Computed values

Crystal & Symmetry & Case & Functional & Remark & Result \\
\hline
amorphous mixed oxide of indium, gallium and zinc in the atomic proportions 4:2:3 & - & O atom (bonded to 2 In and 1 Zn at 1.89 to 2.09 Å), melt-quench model no. 2, without defects & r²SCAN & such values missed their lab check; a learned potential made the glass & electric quadrupole coupling constant C_Q of the O-17 nucleus 4.10 MHz; electric-field-gradient (EFG) asymmetry η 0.49 \\
β-Ga2O3 & - & C interstitial, charge 0, at a 3-fold site of O, C1 symmetry, local vibrational mode: the highest of 2, mainly a stretch of O-C & r²SCAN & - & mode kinetic energy fraction on the defect C 0.56; fraction of the mode's kinetic energy on one O atom 1.25 Å from the defect C atom 0.43 \\
electron-attachment-induced CHF2 loss from gas-phase C2HF5 giving CF3⁻ & - & parent molecule: pentafluoroethane & PBE0-D3(BJ)//ωB97X-D3(BJ) & not checked against measurements & thermodynamic threshold (T = 0 K) 2.35 eV \\
hexagonal Ti5Si3 & P63/mcm & Mo solute, rich conditions defined by equilibrium with the elemental solids or by vacancy formation energies falling to zero, other intermetallic or compound phases disregarded & optB86b-vdW on r²SCAN geometries & not checked against measurements; a lower, disordered structure isn't counted; this route is in doubt & equilibrium Ea for interstitial diffusion from the ground-state site, Ti-rich 2.75 eV; equilibrium Ea for interstitial diffusion from the ground-state site, Si-rich 3.99 eV \\
atomic S adsorbed on β-Si3N4(0001) with 6.0 NH2 and 6.0 NH per nm² & - & coverage 0.67 per nm² & r²SCAN+rVV10 & not checked against measurements; at best metastable, as a reacted form is lower in r2SCAN+rVV10 & adsorption energy E_ads (negative = exothermic) -1.92 eV \\
an adatom of Sb on free-standing monolayer 1T-SnS2 & - & - & HSE & such values missed their lab check & (+/2+) defect level above the top of the valence band 0.65 eV; (+/2+) defect level below the bottom of the conduction band 1.88 eV; vacuum-aligned ε(+2/+1) -6.79 eV; (−/0) defect level above the top of the valence band 2.55 eV; (−/0) defect level below the bottom of the conduction band -0.02 eV; vacuum-aligned ε(0/-1) -4.89 eV \\
an O vacancy with added 2 H near the interface of amorphous HfO2 on amorphous InGaZn4O7 & - & 0.6 Å into the amorphous InGaZn4O7 from interface 1 & TASK & one site in one model; a metastable level in HSE06; the glass itself may hold the carrier; the same calculation in HSE06 missed its lab check & trap energy ET − EV for the +1/0 transition, with respect to the a-InGaZn4O7 valence band 0.63 eV \\
TS3 for Ti–O cleavage by HF in the TiO2 cluster model Ti(OH)2F-OTi(OH)3 in aqueous solution & - & 3 further explicit waters, etchant at 1 mol/L, a path on which the metal first binds the new group; at this point: Ti-O breaks & B3LYP-D4/C-PCM & - & titanium–oxygen separation along the bond to the leaving group 3.146 Å; imag. freq. (abs. value) 61 cm-1 \\